trigonal CuNiAl (P3m1, trigonal) by r2SCAN → C33 284.3 GPa, C44 64.08 GPa, Hill-averaged Poisson ratio 0.312, longitudinal sound speed in the polycrystalline material 5.859 km s⁻¹, polycrystalline shear wave velocity 3.061 km s⁻¹, elastic Debye temperature θD 441.9 K
tetragonal Rb2SCl4 (I4/mmm, tetragonal) by r2SCAN → C33 23.27 GPa, C44 8.10 GPa, Hill-averaged Poisson ratio 0.259, longitudinal sound speed in the polycrystalline material 2.995 km s⁻¹, polycrystalline shear wave velocity 1.707 km s⁻¹, elastic Debye temperature θD 176.9 K
tetragonal CuCd2AlTe4 (I-42m, tetragonal) by HSE06 → C33 60.36 GPa, C44 25.42 GPa, Hill-averaged Poisson ratio 0.314, longitudinal sound speed in the polycrystalline material 3.560 km s⁻¹, polycrystalline shear wave velocity 1.855 km s⁻¹, elastic Debye temperature θD 196.0 K
trigonal Ti6N6TeS2 (P-31m, trigonal) by r2SCAN → C33 252.6 GPa, C44 79.13 GPa, Hill-averaged Poisson ratio 0.309, longitudinal sound speed in the polycrystalline material 7.295 km s⁻¹, polycrystalline shear wave velocity 3.838 km s⁻¹, elastic Debye temperature θD 545.4 K
hexagonal Hf5Ga4 (P63/mcm, hexagonal), with the lattice vectors of Hf5Al4 by r2SCAN → C33 181.5 GPa, C44 19.94 GPa, Hill-averaged Poisson ratio 0.351, longitudinal sound speed in the polycrystalline material 3.810 km s⁻¹, polycrystalline shear wave velocity 1.825 km s⁻¹, elastic Debye temperature θD 228.6 K
trigonal BaTlO6I (P312, trigonal) by r2SCAN → C33 84.31 GPa, C44 31.12 GPa, Hill-averaged Poisson ratio 0.335, longitudinal sound speed in the polycrystalline material 4.368 km s⁻¹, polycrystalline shear wave velocity 2.176 km s⁻¹, elastic Debye temperature θD 284.3 K
Ru8Ga (I4/mmm), on the lattice of Cu8Ga by PBEsol → C33 827.6 GPa, C44 338.9 GPa, Hill-averaged Poisson ratio 0.305, longitudinal sound speed in the polycrystalline material 8.165 km s⁻¹, polycrystalline shear wave velocity 4.325 km s⁻¹, elastic Debye temperature θD 635.2 K
TiNbSi2As2 (P4mm) by r2SCAN → C33 305.0 GPa, C44 88.84 GPa, Hill-averaged Poisson ratio 0.210, longitudinal sound speed in the polycrystalline material 6.910 km s⁻¹, polycrystalline shear wave velocity 4.184 km s⁻¹, elastic Debye temperature θD 547.2 K